Calculations on the reaction Ru(Cp)* + O* → Ru* + cyclo[CH(O)CHCHCHCH]* on Ru(0001) with RPBE//rev-vdW-DF2 (remark: this method puts whole depositions too far uphill) yield a reaction energy (each species adsorbed separately) of 1.96 eV.